r2SCAN meta-GGA predicts that Ti2Th2La2TlKO12 (space group Pmma, No. 51) has a net magnetization of 0.00 μB per atom. DFT (PBEsol) gives L12 titanium trialuminide a computed band gap Eg of 0.00 eV. In experiments on TiAl3 (phase not stated), the band gap is 0 eV (metallic, no gap). the study of a defect (r²SCAN, against HSE06's band edges) predicts that H in an interstitial position (H_i) in InBe2HgCuTe5 (space group P1, No. 1) has a ΔHf of the defect at EF = E_VBM + Eg/2 in its most favorable growth limit of 1.79 eV. r²SCAN+rVV10 predicts that the (0001) facet of Pt2Ba3 (space group R-3, No. 148) has a surface formation energy of 0.62 J/m^2. r²SCAN+rVV10 gives Mo4Al6Mg3Se6S14 (space group P3, No. 143) an E_f of -1.11 eV atom⁻¹. r2SCAN meta-GGA gives Cd4B6O13 (space group I-43m, No. 217) a net magnetization of 0.00 μB per atom. r²SCAN+rVV10 gives GaIr2Ta2Sb (space group I-42d, No. 122) a shear modulus of 84 GPa and a Young modulus of 222 GPa. r2SCAN meta-GGA gives TlGdSe2 (space group P63/mmc) a maximum on-site magnetic moment of 6.99 μ_B, a μ0M of 0.00 T and a lowest energy among non-FM spin configurations, referenced to FM of -3 meV per magnetic atom.